First-principles data

| crystal | space group | case | method | remark | result |
|---|---|---|---|---|---|
| glassy ZrF4 | - | reaction ZrBr3* + F* → Zr vacancy + ZrFBr3(g) at a top Zr atom (originally bonded to 6 F), 1.39 nm² cell | RPBE//r²SCAN+rVV10 | not checked against measurements; a state may be metastable; one site of one small amorphous model | desorption energy of the volatile etch product 0.00 eV |
| substrate-free (001) film of beta-Ga2O3 (C2/m) made up of 5 cationic layers | - | indexed on a 12.2 × 3.0 × 5.8 Å cell, bare | r²SCAN+rVV10 | not checked against measurements | absolute vacuum-level difference between the two surfaces 1.31 eV |
| NiAl | Pm-3m | randomly placed Ta atoms on Al sites, 11.8 per 100 lattice sites, or 24% of the Al sites, begun with parallel moments, atoms at rest, averaged over directions, two spin channels in parallel | LDA + Kubo-Greenwood on PBEsol geometries | spin mixing could raise it | residual (zero-temperature) resistivity 109 μΩ·cm; residual resistivity per unit defect concentration 9.2 μΩ cm per % of sites |
| Al(CH3CH(CH2)CH3)2(dmap) adsorbed on Al/Cu-terminated θ-CuAl2(101) | - | dmap: 1-dimethylamino-2-propoxide | r²SCAN+rVV10//rev-vdW-DF2 | the same calculation in rev-vdW-DF2 missed its lab check | adsorption energy E_ads (negative = bound) -1.90 eV; E_f [Al(s)/CH4(g)/H2O(g)/NH3(g)/H2(g) references] 7.30 eV |
| HfB2 | No. 191 | interstitial Mo (Mo_i) diffusion | optB86b-vdW on r²SCAN geometries | not checked against measurements; may not be converged with the cell's size; a lower path may be missing | solution energy at the highest saddle point, relative to bulk Mo 14.78 eV |
| monoclinic HfO2 | No. 14 | substitutional Ca on the Hf site paired with substitutional W on the Hf site (Ca_Hf–W_Hf), in its lowest form at each charge | DFT-HSE06 | the supercell may bias an open shell's anisotropy; not checked against measurements | min eig(Pij), elastic dipole tensor, q = -2, EF − E_VBM = 0 (positive for expansion) 2.7 eV; elastic dipole tensor, middle principal component, q = -2, EF at VBM, positive if the defect expands the lattice 5.2 eV; largest principal value of the elastic dipole tensor in charge state -2 with the Fermi level at the VBM (positive for lattice expansion) 14.4 eV |
| product complex of the gas-phase protolysis MoH2(EtCp)2 + N2H4 → MoH2(NH2NH)(EtCp) + EtCpH | - | singlet; EtCpH: 1-ethylcyclopentadiene | ωB97X-D3(BJ) | - | entropy change from the isolated reactants at 298 K and 1 bar -186.3 J/(mol K); Hirshfeld fragment charge (first reactant) -0.04 e |
| wurtzite AlN | - | substitutional Hf on the Al site (Hf_Al), charge 0, spin 1/2, about Cs symmetry, nucleus: Al with 4 N at 1.90 to 1.92 Å, 2.98 Å from the atom with the most spin, mean of 2 alike | r²SCAN on HSE06 geometries | the isotropic part lacks core polarization | ²⁷Al Fermi contact coupling A_iso 9.43 MHz; ²⁷Al anisotropic hyperfine constant b (A∥ = a + 2b) 7.86 MHz |
| the transition state of the gas-phase protolysis Hf(CH3O)3F + CH3OH → Hf(CH3O)4 + HF | - | singlet path | ωB97X-D3(BJ) | - | length of the developing hydrogen–fluorine bond 1.06 Å; Mayer bond order of the developing hydrogen–fluorine bond 0.64 |
| H2 on Al-terminated Al3Ta(110) with 15.8 Ta atoms per nm² preadsorbed | - | 1.4 nm² cell | RPBE//rev-vdW-DF2 | the same calculation in rev-vdW-DF2 missed its lab check on clean surfaces; an adsorbed state may be short-lived; it may split as it lands | adsorption energy E_ads (negative = bound) -0.21 eV |
| NbB2 | P6/mmm | Zn on B's site | DFT-r2SCAN | - | q_Bader(Zn) -0.45 e; atomic magnetic moment of zinc 0 Bohr magnetons; V_rel 9.4 Å³; shortest Zn-B interatomic distance 1.97 Å; shortest Zn-Nb interatomic distance 2.55 Å |
| gaseous PMe2(OSiMe3) | - | name: dimethyl(trimethylsiloxy)phosphine | binary-encounter-Bethe (BEB) theory on G0W0 levels//ωB97X-D3(BJ) | this method missed its lab check | peak value of the total electron ionisation cross-section Q_ion 24.8 Å² |